formula & space group & case & method & remark & result \\
\hline
gaseous FeCp(NH2) & - & name: amido(cyclopentadienyl)iron & binary-encounter-Bethe (BEB) theory on G0W0 levels//ωB97X-D3(BJ) & not checked against measurements & total electron-impact ionization cross section at 8 eV 0.0275 Å²; total electron-impact ionization cross section at 10 eV 0.652 Å²; total electron-impact ionization cross section at 12 eV 1.66 Å²; total electron-impact ionization cross section at 15 eV 3.64 Å²; total electron-impact ionization cross section at 20 eV 7.38 Å²; total electron-impact ionization cross section at 30 eV 12.9 Å² \\
inward diffusion of Si at the Al/Ru-terminated RuAl(110) surface & - & 1.3 Si atoms/nm², from its most stable site on the surface to that 2.15 to 4.3 Å deep & rev-vdW-DF2 & not checked against measurements; the saddle leads to a state with a displaced host atom & overall barrier (without zero-point energy) 5.00 eV; zero-point correction to the barrier 0.01 eV; rate prefactor (300 °C) 2.3e+12 s⁻¹ \\
reaction Al(CH3CH(CH2)CH3)3(g) + 3 Cu(P(CH3)3)Cp(g) → Cu3Al(s) + 3 CpH(g) + 3 CH3C(CH2)CH3(g) + 3 P(CH3)3(g) & - & - & CCSD(T) with measured sublimation enthalpies and rev-vdW-DF2's formation energy of the solid & - & reaction enthalpy at 298 K 1.91 eV \\
diamond cubic Si & Fd-3m & Ga on Si's site next to Pt on Si's site, in its lowest form at each charge & DFT-HSE06 & the spin is unsure & transition level above the valence band top at a hydrostatic volume change of -1.5% (0/-1) 0.743 eV; transition level above the valence band top at a hydrostatic volume change of +1.5% (0/-1) 0.761 eV; transition level above the valence band top at -2% biaxial strain in the (001) plane in the most favourable orientation (0/-1) 0.538 eV; transition level above the valence band top at +2% biaxial strain in the (001) plane in the most favourable orientation (0/-1) 0.526 eV; transition level above the valence band top at -1% strain under uniaxial stress along [110] in the most favourable orientation (0/-1) 0.648 eV; transition level above the valence band top at +1% strain under uniaxial stress along [110] in the most favourable orientation (0/-1) 0.656 eV \\
dissociation of adsorbed SiH$_{3}$SiH$_{2}$SiH$_{2}$ into adsorbed SiH$_{3}$SiH$_{2}$ and SiH$_{2}$ on the (110) surface of tetragonal MoSi$_{2}$, Mo/Si-terminated & - & - & harmonic transition-state theory on rev-vdW-DF2 & this method missed its lab check on barriers; a bond is so stretched that an adsorbate may be little more than its pieces & log10 of the forward rate constant in s⁻¹ (200 °C) 8.3; log10 of the forward rate constant in s⁻¹ (300 °C) 9.1; log10 of the forward rate constant in s⁻¹ (400 °C) 9.7 \\
gas-phase ion-pair formation e⁻ + TiF3(NMe2) → TiF3⁻ + NMe2⁺ (rearranged) + e⁻ & - & - & r2SCAN-D4//ωB97X-D3(BJ) & not checked against measurements & thermochemical threshold energy at 0 K 8.41 eV \\
amorphous In-Ga-Zn oxide (In:Ga:Zn = 1:3:2) & - & O atom (bonded to 2 Ga and 1 Zn at 1.83 to 1.96 Å), defect-free, quenched sample 8 & DFT-r2SCAN & such values missed their lab check; a learned potential made the glass & quadrupole coupling C_Q of ¹⁷O 5.94 MHz; field-gradient asymmetry η 0.40 \\
Ge located at the Σ5 (001) twist grain boundary of fcc Cu & - & solute coverage of one atom per 0.64 nm² & DFT-r2SCAN & only its sign was checked against measurements & Rice-Wang change in the work of separation per solute atom (negative if embrittling) (solute at its most stable site on either fracture surface) -0.47 eV; change in the work of separation per area (solute at its most stable site on either fracture surface) -0.12 J/m² \\
intermediate of the gas-phase ligand exchange Rh(acac)(cod) + AlCl3 → Rh(cod)Cl + Al(acac)Cl2 & - & singlet, with both the old and the new bonds; acac: acetylacetonate, cod: 1,5-cyclooctadiene & PBE0-D3(BJ)//ωB97X-D3(BJ) & not checked against measurements & enthalpy at 298 K relative to the separated reactants -155.8 kJ/mol \\
amorphous In-Ga-Zn oxide (In:Ga:Zn = 1:4:1) & - & Ga atom (bonded to 4 O; 2.47 Å from the defect) at interstitial H (charge -1; as H on metal; nearest metals Ga at 1.6 Å, Ga at 1.6 Å, Ga at 2.5 Å, Ga at 3.1 Å and Ga at 3.3 Å) & HSE06 on r2SCAN geometries & such values missed their lab check; a learned potential made the glass; usually not the lowest form at this charge; includes a lasting rearrangement of the glass & quadrupole coupling C_Q of ⁷¹Ga -15.1 MHz \\
the reaction SiH2I2* → SiH2I* + I* on Si-terminated NbSi2(10-12) precovered with 16.9 Nb per nm² & - & 1.53 nm² cell & harmonic transition-state theory on RPBE//rev-vdW-DF2 & the surface itself rearranges; the layer rearranges into a lower form than its reference; an adsorbed state may be short-lived; the layer has a lower arrangement that the search missed; the layer is metastable; no saddle, as the path falls straight to the products; may be too fast, as any rise to the separated fragments isn't counted; a reactant or product has no intact minimum; further bonds break past the saddle & log10 of the backward rate constant in s⁻¹ (300 °C, per site at unit coverages) -17.1 \\
wurtzite AlN & P63mc & Ge on Al's site next to Zr on Al's site, in its lowest form at each charge & DD-r2SCAN & not checked against measurements & lowest principal value of the elastic dipole (positive if it expands the crystal) (charge 0) 12.0 eV; middle principal value of the elastic dipole (positive if it expands the crystal) (charge 0) 20.7 eV; highest principal value of the elastic dipole (positive if it expands the crystal) (charge 0) 28.6 eV \\
pristine Ta(110) & - & S atom (bonded to 4 Ta of the surface) of reacted H2S (split into S (on Ta) and 2 × H (on Ta)), adsorbed at an areal density of 0.81/nm² & r2SCAN ΔSCF on r2SCAN+rVV10 geometries & not checked against measurements; other products may be lower & core-level S 2p3/2 binding-energy shift (relative to S bonded to 2 H in gaseous H2S, after adding the adsorbate-free surface's work function) -3.86 eV; initial-state part of the S 2p3/2 shift (relative to S bonded to 2 H in gaseous H2S, after adding the adsorbate-free surface's work function) 0.44 eV; final-state (screening) part of the S 2p3/2 shift (relative to S bonded to 2 H in gaseous H2S, after adding the adsorbate-free surface's work function) -4.30 eV \\
hydroxylated monoclinic ZrO2(-111), with 4.5 bridging OH per nm² & - & F atom (bonded to W; one of 3 alike) of intact adsorbed WF6, coverage 0.75 per nm² & r2SCAN ΔSCF on r2SCAN+rVV10 geometries & not checked against measurements; a bond of the surface opens & initial-state part of the F 1s shift (relative to F bonded to W in gaseous WF6) -2.02 eV \\
wurtzite AlN with Ca on 8.33% of the cation sites and Zr on 8.33% of the cation sites & - & (0001) film at -2% biaxial strain, one quasi-random Al40Ca4Zr4N48 cell & r2SCAN+rVV10 & - & mean Bader charge of Al 2.50 e \\
the reactant complex of the gas-phase oxidative addition Pt(CH3)2 + PH3 → PtH(CH3)2(PH2) & - & singlet & PBE0-D3(BJ)//ωB97X-D3(BJ) & not checked against measurements; strong spin-orbit coupling is left out & enthalpy at 298 K relative to the separated reactants -125.7 kJ/mol \\